Simulation summary

DFT-LDA predicts that perovskite SrTiO3 with 1 Pb for Sr in 8 formula units (stress-free, space group R3, pseudocubic axes a ≤ b ≤ c) (remark: not checked against measurements; the cell is polar, so this may be a frozen ferroelectric's response; omits the quantum motion that keeps real SrTiO3 non-polar; includes local shifts around the defects) has an ionic polarization from formal charges of 11.1 μC/cm².
r²SCAN+rVV10 predicts that perovskite SrTiO3 with 3 Nd for Sr and 3 Al for Ti in 8 formula units (one quasi-random cell, stress-free, space group P1, pseudocubic axes a ≤ b ≤ c) (remark: not checked against measurements; the cell is polar, so this may be a frozen ferroelectric's response; omits the quantum motion that keeps real SrTiO3 non-polar; includes local shifts around the defects) has an ionic polarization from formal charges of 2.6 μC/cm².